Calculated properties

* TaWN2 [P-6m2, No. 187], (11-20) facet, 7.2 Å thick film: r2SCAN mean distance to the nearest neighbour 2.119 Å, distance between the film's outermost nuclei 5.706 Å, shortest distance between two atoms 2.029 Å
* rutile CrO2 [P42/mnm], (100) surface, 6.7 Å film: PBE mean distance to the nearest neighbour 1.839 Å, distance between the film's outermost nuclei 6.234 Å, shortest distance between two atoms 1.796 Å
* Ni3Sn4 [C2/m, No. 12], (110) facet, 7.8 Å thick film: PBE mean distance to the nearest neighbour 2.558 Å, distance between the film's outermost nuclei 7.012 Å, shortest distance between two atoms 2.520 Å
* Y3Ru [Pnma], (100) surface, 3.6 Å film: PBEsol mean distance to the nearest neighbour 2.799 Å, distance between the film's outermost nuclei 3.140 Å, shortest distance between two atoms 2.751 Å
* InS (indium(II) sulfide) [P63/mmc, No. 194], nanosheet, 3-layer stack: PBE+D3(BJ) mean distance to the nearest neighbour 2.535 Å, height between the outermost atoms 21.35 Å, mean spacing of the layers 8.084 Å
* Ag (metallic silver), (0001)-oriented slab, thickness ~7 Å, In replacing the outermost Ag atoms: PBEsol mean distance to the nearest neighbour 2.852 Å, height between the outermost atoms 5.149 Å, distance from a replaced site to the nearest atom of the rest of the film 3.056 Å
* NbWMoSi6 [Fmm2, No. 42], (100) facet, 9.1 Å thick film: PBEsol mean distance to the nearest neighbour 2.558 Å, distance between the film's outermost nuclei 6.999 Å, shortest distance between two atoms 2.503 Å
* MgBeO2 [P3m1, No. 156], (11-20) facet, 13.5 Å thick film: PBEsol mean distance to the nearest neighbour 1.683 Å, distance between the film's outermost nuclei 12.30 Å, shortest distance between two atoms 1.545 Å